formula; symmetry; theory; result
K2ReOCl5; Pnma, orthorhombic; r²SCAN+rVV10; "Re quadrupolar coupling constant C_Q (absolute value) 1464 MHz; Re NQR frequency ν_NQR (highest line) 439 MHz; principal EFG component V_zz at the O site -6.96 ×10²¹ V/m²; EFG asymmetry parameter η at the O site 0.02; O quadrupolar coupling constant C_Q (absolute value) 4.31 MHz; O NQR frequency ν_NQR (highest line) 1.29 MHz"
AgCuAl2S4; I-42m, tetragonal; r2SCAN meta-GGA; "S quadrupolar coupling constant C_Q (absolute value) 10.1 MHz; S NQR frequency ν_NQR (highest line) 5.48 MHz"
Mo2Cr3B2; C2/m; r2SCAN meta-GGA; "B quadrupolar coupling constant C_Q (absolute value) 0.210 MHz; B NQR frequency ν_NQR (highest line) 0.106 MHz"
Nb2MoRh; P4/mmm, tetragonal; r2SCAN meta-GGA; "Mo quadrupolar coupling constant C_Q (absolute value) 2.73 MHz; Mo NQR frequency ν_NQR (highest line) 0.818 MHz; principal EFG component V_zz at the Rh site -8.12 ×10²¹ V/m²; EFG asymmetry parameter η at the Rh site 0.00"
Mg2Rh5GaSi2; P4/mbm, tetragonal; r2SCAN meta-GGA; "Ga quadrupolar coupling constant C_Q (absolute value) 14.1 MHz; Ga NQR frequency ν_NQR (highest line) 7.07 MHz; principal EFG component V_zz at the Si site -1.65 ×10²¹ V/m²; EFG asymmetry parameter η at the Si site 0.57"
NaLa(SO4)2·H2O; P3_121, trigonal; r2SCAN meta-GGA; "La quadrupolar coupling constant C_Q (absolute value) 24.0 MHz; La NQR frequency ν_NQR (highest line) 5.12 MHz; principal EFG component V_zz at the H site 4.15 ×10²¹ V/m²; EFG asymmetry parameter η at the H site 0.12; H quadrupolar coupling constant C_Q (absolute value) 0.287 MHz; H NQR frequency ν_NQR (highest line) 0.224 MHz"
La2Cu2AsO2Te; P4mm, tetragonal; r2SCAN meta-GGA; "As quadrupolar coupling constant C_Q (absolute value) 93.9 MHz; As NQR frequency ν_NQR (highest line) 46.9 MHz; principal EFG component V_zz at the O site 0.60 ×10²¹ V/m²; EFG asymmetry parameter η at the O site 0.78; O quadrupolar coupling constant C_Q (absolute value) 0.372 MHz; O NQR frequency ν_NQR (highest line) 0.102 MHz"
Zr2NiAl8; P4/mmm, tetragonal; r2SCAN meta-GGA; "Ni quadrupolar coupling constant C_Q (absolute value) 8.44 MHz; Ni NQR frequency ν_NQR (highest line) 4.22 MHz"